| crystal | symmetry | case | theory | remark | result |
|---|---|---|---|---|---|
| monoclinic Dy₅AsS₅ | C2/m | - | DFT (r2SCAN) | - | G-modulus 51 GPa; elastic modulus (E) 126 GPa |
| triclinic Y₁₆Bi₁₅CrO₄₈ | P1 | - | DFT (r2SCAN) | the magnetic order is undecided | maximum on-site magnetic moment 2.33 μ_B; spontaneous magnetization 0.03 T; energetic preference for ferromagnetism over the lowest-lying alternative ordering 0.0 meV per magnetic atom |
| perovskite cadmium hafnate | - | - | DD-r2SCANH with spin-orbit coupling | - | excess of the smallest direct bandgap over the fundamental bandgap at the DD-r2SCANH level 0.00 eV |
| hexagonal Ti₆Sn₂As | P-62m | - | DFT (r2SCAN) | - | net magnetic moment μ 0.00 μB/atom |
| Ga4GeSb2Te | I-42m | (102) surface | band alignment (HSE06, as a correction to r2SCAN+rVV10) | about 0.3 eV less on a face of like energy | HSE06 driving force for photocatalytic H₂ evolution at pH 7 0.19 eV |
| Mn2Ni5Ge | P4/mmm | (100) surface | DFT (r2SCAN) | - | γ_surf 2.03 J/m2 |
| ZrS | P4/nmm | - | DFT (r2SCAN) | - | enthalpy of formation -1.67 eV atom⁻¹ |
| Sc3SiSe2 | C2/c | - | r2SCAN+rVV10 | - | enthalpy of formation -1.57 eV atom⁻¹ |
| triclinic Y₄Al₄O₁₁ | P1 | Ca substituting for Y | r2SCAN, against HSE06's band edges | - | acceptor level above the VBM 0.62 eV; ionization energy of the deepest defect level, measured from the nearer band edge 0.62 eV |
| orthorhombic YZrGa₃ | Cmcm | - | DFT (r2SCAN) | - | incompressibility 91 GPa |
| orthorhombic ScW₁₂Mo₁₁O₄₈ | Cmmm | - | r2SCAN+U | - | crystallographic density Dx 7.98 g/cm³; energy relative to competing phases 0 meV/atom |
| tetragonal La₄Ir | I4₁/amd | - | DFT (r2SCAN) | - | enthalpy of formation -0.44 eV atom⁻¹ |